Crystal	Space group	Method	Average volume per atom [A^3/atom]
CHf2O6	C222, #21	DFT-PBEsol	17.5
SnZn4O5 (tin zinc oxide)	R3m, #160	DFT-PBE	13.5